Computed values

We ran r2SCAN, on the structure from r2SCAN, of the electrons alone, at long wavelengths on Ta2Pt3S8 [Pbam] and found that its r2SCAN refractive index is 3.206 and its birefringence Δn (r2SCAN) is 0.455.